Simulation summary

Crystal; System; Functional; Remark; Result
hydroxylated m-HfO2(001) with 7.6 bridging OH/nm²; band of the O-H stretch of OH bonded to two Hf (4 modes per cell) at the reacting site before the step O-H* + HfCl4 → O-HfCl3* + HCl, 1.1 nm² cell; DFT (PBEsol); "not checked against measurements; rough, from few k-points"; in-plane IR intensity per cell (x + y) 260 km/mol
Si(111), with one H on each top Si atom; "band of the C-H stretch of CH2 bonded to C and N (the lower in wavenumber of 2 such; 3 modes per cell) at the reacting site after the step Si-H* + Hf(NEtMe)4 → Si-Hf(NEtMe)3* + HNEtMe, 1.2 nm² cell"; rev-vdW-DF2; "not checked against measurements; the product may have lower forms"; integrated IR absorption intensity per cell, polarised along the surface normal 140 km/mol
hydroxylated m-ZrO2(-111) with 4.5 bridging OH/nm²; band of the O-H stretch of weakly hydrogen-bonded OH bonded to two Zr (one mode per cell) at the reacting site after the step O-H* + HfCl4 → O-HfCl3* + HCl, 1.3 nm² cell; r²SCAN+rVV10; "not checked against measurements; the product may have lower forms"; integrated IR absorption intensity per cell, polarised along the surface normal 46 km/mol
Ge(001)-(2×1) slab with the remaining surface sites passivated by hydrogen; band of the symmetric Si-H stretch of SiH3 bonded to Ge (2 modes per cell) at the reacting site after the step Si2H6(g) → SiH3* + SiH3* (at the two atoms of one dimer (bare Ge and bare Ge)), 2.6 nm² cell; r²SCAN+rVV10; "not checked against measurements; this method's intensities are noisy on Si and Ge, and weak ones by twofold or more; the product may have lower forms"; integrated IR absorption intensity per cell, polarised along the surface normal 40 km/mol
amorphous SiO2 surface carrying 4.1 × 10¹⁴ OH/cm²; "band of the skeletal bend at CH bonded to two C (the 2nd highest in wavenumber of 3 such; one mode per cell) at the reacting site after the step O-H* + SiPh(OMe)3 → O-SiPh(OMe)2* + MeOH, 1.5 nm² cell"; r²SCAN+rVV10; "not checked against measurements; one small patch, and a learned potential made the glass; the product may have lower forms"; integrated IR absorption intensity per cell, polarised along the surface normal 0.1 km/mol
β-Si3N4(0001) with 6.0 NH2 and 6.0 NH per nm²; band of the symmetric N-H stretch of weakly hydrogen-bonded NH2 bonded to Si (one mode per cell) at the reacting site after the step N-H* + SiMe2(NMe2)2 → N-SiMe2(NMe2)* + HNMe2, 1.5 nm² cell; DFT (PBEsol); "not checked against measurements; the product may have lower forms"; integrated IR absorption intensity per cell, polarised along the surface normal 33 km/mol
bare AlN(10-10); "band of the rock of CH3 bonded to N (the 3rd highest in wavenumber of 4 such; one mode per cell) at the reacting site after the step SiMe3(NMe2) → SiMe3* + NMe2*, 0.9 nm² cell"; rev-vdW-DF2; "not checked against measurements; the product may have lower forms"; integrated IR absorption intensity per cell, polarised along the surface normal 0.0 km/mol
bare Ru(0001); band of the up-and-down vibration of H bonded to three Ru (one mode per cell) at the reacting site after the step aniline → NHPh* + H* (aniline dissociates at a bond to H), 1.0 nm² cell; r²SCAN+rVV10; "not checked against measurements; the product may have lower forms"; integrated IR absorption intensity per cell, polarised along the surface normal 0.3 km/mol
clean Si0.5Ge0.5(001)-2×1; band of the symmetric As-H stretch of AsH2 bonded to Si (one mode per cell) at the reacting site after the step AsH3(g) → AsH2* + H* (at the two atoms of one dimer (bare Si and bare Si)), 2.5 nm² cell; DFT (PBEsol); "not checked against measurements; the product may have lower forms"; integrated IR absorption intensity per cell, polarised along the surface normal 0.0 km/mol
hydroxylated α-Al2O3(0001) surface with 15.3 bridging OH groups per nm²; "band of the bend of OH bonded to two Al (the higher in wavenumber of 2 such; 2 modes per cell) at the reacting site after the step O-H* + HfCl4 → O-HfCl3* + HCl, 1.4 nm² cell"; DFT (PBEsol); "not checked against measurements; the product may have lower forms; rough, from few k-points"; in-plane IR intensity per cell (x + y) 470 km/mol
H-covered In0.5Ga0.5P(001)-2×2; "band of the symmetric P-H stretch of PH2 bonded to P (one mode per cell) at the reacting site after the step PH3(g) + H* → PH2* + H2(g) (at a surface P atom; with one H on each dimer), 1.3 nm² cell"; DFT (PBEsol); "not checked against measurements; the product may have lower forms"; integrated IR absorption intensity per cell, polarised along the surface normal 5.3 km/mol